{"compound": "Ba5Sb2OSe", "space_group": "P4/mmm, #123", "method": "PBEsol+D3(BJ)", "formation energy [eV/atom]": -1.78}